{"formula": "TiCr2AlC2", "sg": "P63/mmc", "case": "(10-12) surface, ending in Cr over half a plane of Al2C2, Cr, C and 2 Ti", "xc": "DFT-r2SCAN", "tensile surface stress τ averaged over in-plane directions [N/m]": 1.8}
{"formula": "cubic double perovskite Ba2YBiO6(111) surface", "case": "terminated by half a plane of Bi over BaO3", "xc": "DFT-r2SCAN", "tensile surface stress τ averaged over in-plane directions [N/m]": 0.5}
{"formula": "YPdAu2", "sg": "Pmmn", "case": "(001) surface, ending in 2 Au over Pd", "xc": "DFT-r2SCAN", "tensile surface stress τ averaged over in-plane directions [N/m]": 1.2}
{"formula": "LaSn", "sg": "Cmcm", "case": "(110) surface, ending in La over Sn", "xc": "DFT-r2SCAN", "tensile surface stress τ averaged over in-plane directions [N/m]": 0.7}
{"formula": "orthorhombic La4As3O4(100) surface", "sg": "Amm2", "case": "terminated by half a plane of LaO over As", "xc": "DFT-r2SCAN", "tensile surface stress τ averaged over in-plane directions [N/m]": 0.4}
{"formula": "rhombohedral InGeTe2(0001) surface", "sg": "R-3m", "case": "terminated by half a plane of In over Te", "xc": "r2SCAN+rVV10", "tensile surface stress τ averaged over in-plane directions [N/m]": 0.5}
{"formula": "tetragonal Zr3Ge(001) surface", "sg": "P42/n", "case": "terminated by Zr (out of ZrGe) over Ge (out of ZrGe), Zr, Zr, Zr, Zr, ZrGe, ZrGe and Zr", "xc": "DFT-r2SCAN", "tensile surface stress τ averaged over in-plane directions [N/m]": 1.0}
{"formula": "BiCuSe2", "sg": "Pnma", "case": "(001) surface, ending in Se over Cu", "xc": "r2SCAN+rVV10", "tensile surface stress τ averaged over in-plane directions [N/m]": 0.0}